Computed values

formula & symmetry & system & experiment & functional & remark & result \\
\hline
tetragonal CaCdF$_{4}$ & P4/mmm & -1.6% biaxial strain in the (100) plane & - & PBE & - & cell length c 5.406 Å; ρ$_{calc}$ 4.645 g/cm3; average nearest-neighbor distance 2.347 Å; minimum distance from F to its nearest neighbors 2.347 Å; longest F bond length in the first coordination shell 2.388 Å; (100) out-of-plane strain 1.681 % \\
rhombohedral Ti$_{3}$TaCo$_{12}$ & R$\bar{3}$m & -1.2% biaxial strain in the (0001) plane & - & optB86b-vdW & - & N(E) within ~0.4 eV of E$_{F}$ 1.155 states/eV per atom \\
monoclinic Al$_{3}$B$_{4}$N$_{7}$ & Cm & - & - & GLLB-SC & - & direction-averaged hole mass m$_{h}$ (harmonic mean) 1.682 mₑ \\
orthorhombic Sr$_{2}$ZrSnO$_{6}$ & Amm2 & - & - & LDA & - & average electron effective mass 0.32 mₑ \\
MnFe2Ge & Fm-3m & - & - & PBE & - & cell volume per atom 11.5 Å³/atom \\
rhombohedral ScInN$_{2}$ & R$\bar{3}$m & - & - & LDA & without LO-TO splitting & maximum zone-center phonon frequency (no LO-TO splitting) 594 1/cm \\
orthorhombic HfTa$_{2}$NbSi$_{4}$ & Pmm2 & - & - & revTPSS & - & N(E) within ~0.2 eV of E$_{F}$ 0.425 states/eV per atom \\
monoclinic Sc$_{2}$GaAl$_{2}$N$_{5}$ & C2/m & on the lattice of Sc2InAl2N5 & - & rev-vdW-DF2 & - & calculated smallest valence-to-conduction band gap at the same k-point 1.600 eV \\
Au3Cu3Sn2 & Pm & - & - & PBEsol & - & cell volume per atom 16.6 Å³/atom \\
cubic AgIn$_{2}$ & Fm$\bar{3}$m & - & - & PET-OMat-S (machine-learned potential) & - & lowest optical phonon frequency at Γ (imaginary shown as negative) 99.63 1/cm \\
monoclinic Na$_{2}$VMoO$_{4}$ & C2/m & +3% biaxial strain in the (010) plane, other dimensions held & - & PBEsol & doubtful & average nearest-neighbor distance 2.140 Å; minimum distance from Mo to its nearest neighbors 2.109 Å; longest Mo bond length in the first coordination shell 2.121 Å \\
austenite (Fe) & - & - & C12 122 GPa (fcc, 1428 K), C44 77 GPa (fcc, 1428 K), ordered moment 0.7 μB (γ, for Fe, neutron diffraction) & PBE & not the ground state & elastic stiffness constant C$_{12}$ 147.5 GPa; elastic stiffness constant C$_{44}$ 192.4 GPa; maximum local spin moment 1.003 μB \\